Calculated properties

1. Zr2CO (space group R-3m, No. 166): HSE06 bulk modulus 214 GPa
2. Ba2Cd2Au4ZnCu (space group C222, No. 21), using the Ba2Cd2Au4ZnAg cell parameters: r²SCAN computed bandgap energy 0.00 eV